DFT results

crystal & symmetry & case & functional & remark & substitution energy [eV] \\
\hline
Mg$_3$Si$_2$ & P4/mbm & Al$_{Si}$, 1/16 substitution & optPBE-vdW & doubtful: it includes the strain energy of another functional's geometry & 0.25 \\
In$_5$GaAs$_5$Sb & Cm & S$_{As}$ (site 1 of 5), 1/15 substitution & PBEsol & doubtful & -0.26 \\
Y4AgSeS2 & P2/m & Cl substituting for S (site 2 of 2), 1 in 8 & SevenNet-0 (machine-learned potential) & - & 1.65 \\
Ta$_3$Al$_2$C & P4$_1$32 & Rh$_{Al}$, 1/8 substitution & PBEsol & - & -1.10 \\
TiAl3-type TaPd$_3$ & - & Ti$_{Ta}$, 1/9 substitution & vdW-DF3-opt2 & doubtful: it includes the strain energy of another functional's geometry & -0.65 \\
K2AuBr4 & P4/mmm & Ca substituting for K, 1 in 8 & WC & doubtful: it includes the strain energy of another functional's geometry & -1.67 \\
Ga$_4$Al$_3$AsSb$_6$ & Cm & In$_{Ga}$ (site 3 of 4), 1/12 substitution & PET-OMAD-S (machine-learned potential) & - & 0.21 \\
CaBi$_2$O$_4$ & C2/m & Zr$_{Bi}$, 1/8 substitution & HSE06 & doubtful: it includes the strain energy of another functional's geometry & -4.66 \\
lanthanum pyrosilicate & P1 & Se$_{O}$ (site 1 of 14), 1/28 substitution & SevenNet-l3i5+D3(BJ) (machine-learned potential) & doubtful: the cell isn't fully relaxed & 4.35 \\
AlN & Fm-3m & Ge substituting for N, 1 in 27 & PBEsol & - & 11.00 \\
Mg$_2$CdSe$_3$ & Cc & I$_{Se}$ (site 2 of 3), 1/18 substitution & r2SCAN+rVV10 & doubtful: it includes the strain energy of another functional's geometry & 1.90 \\
YCo$_3$O$_6$ & C2/m & Cd$_{Co}$ (site 1 of 2), 1/9 substitution & PBEsol & - & 2.26 \\
Ti$_5$Sn$_3$ & P6$_3$/mcm & As$_{Sn}$, 1/12 substitution & PBEsol & - & -1.25 \\
Ta$_4$NbV$_3$C$_8$ & Pmm2 & P$_{C}$ (site 4 of 6), 1/16 substitution & SevenNet-l3i5 (machine-learned potential) & - & 0.77 \\
tetragonal SrHfO3 & I4/mcm & Rh substituting for Sr, 1 in 6 & MACE-MPA-0 (machine-learned potential) & - & 7.98 \\
Hf$_3$ZrS$_7$Se & Pm & vanadium atom occupying a Hf lattice site (site 2 of 3), 1/6 substitution & SevenNet-l3i5+D3(BJ) (machine-learned potential) & - & 2.98 \\
alpha-silver gallate & R-3m & Au$_{Ga}$, 1/7 substitution & HSE06 & doubtful: it includes the strain energy of another functional's geometry & 6.62 \\
B3Si & C2/m & Zn substituting for B (site 4 of 4), 1 in 48 & r2SCAN+D4 & - & 3.61 \\
Hf$_2$ZrS$_4$Se$_2$ & - & Nb$_{Zr}$ in a sheet, 1/4 substitution & SevenNet-l3i5 (machine-learned potential) & - & 1.82 \\
ZrNbCN & Pmm2 & O$_{N}$ (next to 4 Nb and 2 Zr), 1/8 substitution & PBEsol & - & -1.54 \\
Sb$_2$Se & P-3m1 & Pb$_{Sb}$ (site 3 of 3), 1/24 substitution & r2SCAN+rVV10 & doubtful: it includes the strain energy of another functional's geometry & 0.33 \\
ScNi6Ge4 & P-6m2 & In substituting for Ge (9-fold site), 1 in 12 & PET-MAD-S 1.6 (machine-learned potential) & - & 1.53 \\
Ca5Cu2Cd & Fmmm & Al substituting for Cd, 1 in 4 & r2SCAN-L & doubtful: it includes the strain energy of another functional's geometry & 0.16 \\
Ge$_2$Si & Pmm2 & P$_{Si}$ (site 1 of 4), 1/16 substitution & r2SCAN & doubtful & 0.57 \\